DFT results

With r2SCAN molecular dynamics, we obtain for the recoil ejection of Cl from the surface of Cl/Mo(110) at a coverage of 4.8 atoms/nm² (outward normal impulse on the chlorine atom, bound to the surface via 3 molybdenum neighbors and recessed 0.01 Å from the highest atom, recoil energy 4.749 eV, one trajectory in a 0.84 nm² cell at 0 K) an outward normal displacement of Cl at t = 10.28 fs of 0.51 Å, an outward normal displacement of Cl at t = 22.4 fs of 1.04 Å, an outward normal displacement of Cl at t = 36.72 fs of 1.57 Å, an outward normal displacement of Cl at t = 50.86 fs of 2.02 Å, an outward normal displacement of Cl at t = 71.02 fs of 2.55 Å and an outward normal displacement of Cl at t = 94.45 fs of 3.08 Å.
With r2SCAN molecular dynamics, we obtain for the recoil ejection of Cl from the surface of hydroxylated α-Al2O3(0001), with 15.3 bridging OH per nm², then modified (OH replaced by Cl: 0.7 per nm²) (kick along the outward normal to the Cl atom, which has 1 Cl-Al bond to the surface and is outermost, 1.37 nm² cell at 0 K, one trajectory after a recoil of 6.358 eV) an outward normal displacement of Cl at t = 8.8 fs of 0.51 Å, an outward normal displacement of Cl at t = 17.8 fs of 1.03 Å, an outward normal displacement of Cl at t = 26.8 fs of 1.52 Å, an outward normal displacement of Cl at t = 37.3 fs of 2.06 Å, an outward normal displacement of Cl at t = 46.3 fs of 2.51 Å and an outward normal displacement of Cl at t = 56.8 fs of 3.00 Å.
With r2SCAN molecular dynamics, we obtain for the recoil ejection of Cl from the surface of H-passivated Si(110) (initially one H per top-layer Si) with HCl added at a coverage of 2.4 nm⁻² (individual trajectory of chlorine recoiling perpendicularly outward from 1.01 Å below the slab's highest atom, initial kinetic energy 9.322 eV, 1 Cl–Si bond to the surface, 0 K, 1.25 nm² cell) an outward normal displacement of Cl at t = 7.6 fs of 0.54 Å, an outward normal displacement of Cl at t = 15.4 fs of 1.08 Å, an outward normal displacement of Cl at t = 22.2 fs of 1.52 Å, an outward normal displacement of Cl at t = 30.88 fs of 2.05 Å, an outward normal displacement of Cl at t = 40.28 fs of 2.57 Å and an outward normal displacement of Cl at t = 50.56 fs of 3.08 Å.